Computed values

compound  symmetry  system  functional  remark  result  experiment
layered hexagonal phase of GaN containing zinc at 12.5% and silicon at 12.5% of the cation sites, constrained to stay flat  -  zero external stress, random alloy modelled by one Ga36Zn6Si6N48 SQS  r²SCAN+rVV10  not checked against measurements  unit-cell dimension a 3.286 Å; cell length c 4.634 Å  -
wurtzite GaN with As on 8.33% of the anion sites  -  stress-free, Ga48N44As4 cell  r²SCAN+rVV10  not checked against measurements  unit-cell dimension a 3.242 Å; cell length c 5.281 Å  -
(Gd + F)-doped rutile TiO2 (8-f.u. cell, 1 Ti replaced with Gd, 1 O replaced with F)  -  most stable configuration found, cell and ions fully relaxed, P1 symmetry, ideal rutile axes (a ≤ b)  DFT-LDA  not checked against measurements  length of lattice vector a 4.641 Å; b lattice parameter 4.644 Å; unit-cell dimension c 3.002 Å; volume per formula unit 32.32 Å3; largest departure of a unit-cell angle from 90° 2.6 °  -
Ga2LaPd2  No. 129  -  r²SCAN  a lower, magnetic state may exist  length of lattice vector a 4.430 Å; cell length c 9.995 Å  -
B2 AlPd  -  -  RPBE  -  length of lattice vector a 3.098 Å  a = 3.043 Å (CsCl type, high-temperature modification, X-ray diffraction)
perovskite SrTiO3 with 1 Sr replaced by La and 1 Ti by Al in a supercell of 4 formula units  -  most stable of the configurations considered, (001) layer under -3% equibiaxial strain, sp. gr. P2, a ≤ b (pseudocubic)  DFT-LDA  not checked against measurements; for one orientation of the dopants  length of lattice vector a 3.711 Å; b lattice parameter 3.711 Å; unit-cell dimension c 3.939 Å; volume per formula unit 54.23 Å3; mean interoctahedral B–X–B bond angle 168.6 °  -
wurtzite-structure GaN containing 25 at.% zinc and 25 at.% hafnium relative to total cations  -  zero external stress, random alloy modelled by one Ga24Zn12Hf12N48 SQS  r²SCAN+rVV10  not checked against measurements  unit-cell dimension a 3.304 Å; cell length c 5.207 Å  -
Al0.83Sc0.17N (wurtzite), Ga content 33.3% of cation sites  -  zero external stress, random alloy modelled by one Al24Ga16Sc8N48 SQS  r²SCAN+rVV10  -  unit-cell dimension a 3.198 Å; cell length c 5.091 Å  -
polar orthorhombic Hf0.5Zr0.5O2 (space group 29) with a cation-site Ge fraction of 6.25%  -  (001) film, εxx = εyy = 0%, single SQS cell (Hf15Zr15Ge2O64)  r²SCAN+rVV10  not checked against measurements  unit-cell dimension a 5.278 Å; unit-cell parameter b 5.018 Å; cell length c 5.051 Å  -
polar orthorhombic (Pca21) Hf0.75Zr0.25O2 with La on 6.25% of the cation sites and compensating vacancies on 1.56% of the O sites  -  zero external stress, random alloy modelled by one Hf23Zr7La2O63 SQS  r²SCAN  not checked against measurements  unit-cell dimension a 5.289 Å; unit-cell parameter b 5.066 Å; cell length c 5.114 Å  -
rutile TiO2 with 2 Al for Ti and 1 O vacancy in 8 formula units  -  lowest arrangement found, (001) film at 0% biaxial strain, space group Cm, the ideal rutile cell's axes a ≤ b  GGA-PBEsol  not checked against measurements  length of lattice vector a 4.549 Å; b lattice parameter 4.549 Å; unit-cell dimension c 2.948 Å; volume per formula unit 30.48 Å3; largest departure of a unit-cell angle from 90° 1.9 °  -
perovskite CaTiO3 with 2 Ga for Ti and 1 O vacancy in 8 formula units  -  lowest arrangement found, stress-free, space group Pm, pseudocubic axes a ≤ b ≤ c  GGA-PBEsol  not checked against measurements  length of lattice vector a 3.795 Å; b lattice parameter 3.804 Å; unit-cell dimension c 3.810 Å; volume per formula unit 54.98 Å3; mean interoctahedral B–X–B bond angle 153.4 °; largest departure of a unit-cell angle from 90° 1.0 °  -
wurtzite-structure AlN containing 12.5 at.% magnesium and 12.5 at.% germanium relative to total cations  -  zero external stress, random alloy modelled by one Al36Mg6Ge6N48 SQS  r²SCAN  not checked against measurements  unit-cell dimension a 3.141 Å; cell length c 5.034 Å  -
Y- and Ta-codoped o-ZrO2 (Pca2₁), Y at 6.25% and Ta at 6.25% of the cation sublattice  -  (001) film, εxx = εyy = 0%, single SQS cell (Zr28Y2Ta2O64)  r²SCAN  not checked against measurements  unit-cell dimension a 5.290 Å; unit-cell parameter b 5.080 Å; cell length c 5.106 Å  -
Al0.67Sc0.33N (wurtzite), Y content 8.33% of cation sites  -  (0001) film, εxx = εyy = -2%, single SQS cell (Al28Sc16Y4N48)  GGA-PBEsol  not checked against measurements  unit-cell dimension a 3.267 Å; cell length c 5.129 Å  -